| Formula | Space group | Case | Method | Remark | Work function Φ [eV] | expt. |
|---|---|---|---|---|---|---|
| one layer of pseudomorphic Ti on Ta(110) | - | - | PBEsol | the added element's arrangement is assumed | 4.09 | - |
| (110) Rh2Si surface | Pnma, No. 62 | outer planes as cut: Rh/Si/Si/Rh at depths of 0.0/0.2/0.4/0.6 Å, axes: 5.5 × 3.9 × 7.4 Å | r²SCAN+rVV10//rev-vdW-DF2 | not checked against measurements | 4.62 | - |
| Mo(110) surface alloy with 25 at.% Pt in the outermost layer | - | - | RPBE | the added element's arrangement is assumed | 4.45 | - |
| (112) Rh surface | Fm-3m, No. 225 | unreconstructed (111) vicinal | LDA on rescaled PBEsol geometries | not checked against measurements | 5.25 | Rh (Fm-3m): work function 4.98 eV (thermionic emission) |
| (111) facet of Cu | - | - | RPBE | - | 4.60 | - |
| (221) NiSi2 surface | Fm-3m, No. 225 | outer planes as cut: Si2/Ni/Si2/Ni at depths of 0.0/0.5/0.9/1.4 Å | r²SCAN+rVV10//rev-vdW-DF2 | not checked against measurements | 5.03 | NiSi2 (Fm-3m): work function 5.03 eV |
| (223) CoSi2 surface | - | fluorite structure, unreconstructed, vicinal to (111), terraces terminated by a complete Si-Co-Si trilayer, most stable edge termination in PBEsol at mid-range chemical potentials, lowest-coordinated atom 5-fold Si, Si excess of 1 per period relative to bulk plus terraces | LDA on rescaled PBEsol geometries | not checked against measurements | 5.10 | - |
| (111) Ni2Si surface | Pnma, No. 62 | outer planes as cut: Ni2/Si/Si/Ni at depths of 0.0/0.2/0.4/1.0 Å, axes: 5.0 × 3.7 × 7.0 Å | r²SCAN+rVV10//rev-vdW-DF2 | not checked against measurements | 4.72 | Ni2Si (Pnma): work function 4.94 eV |
| bare Pd(111) | - | - | r²SCAN+rVV10 | - | 5.33 | - |
| (10-10) TaSi2 surface | P6_422, No. 181 | outer planes as cut: Si/Si2/Ta/Si2 at depths of 0.0/0.7/1.3/2.0 Å | optB88-vdW//rev-vdW-DF2 | not checked against measurements | 4.85 | TaSi2 (P6222): work function 4.71 eV (298 K) |
| (530) MoSi2 surface | - | C11b structure, unreconstructed, vicinal to (110) | RPBE on rescaled PBEsol geometries | not checked against measurements | 4.33 | - |
| Ir(111) with a 0.25 ML nitrogen adlayer | - | - | r²SCAN+rVV10 | the added element's arrangement is assumed | 5.80 | - |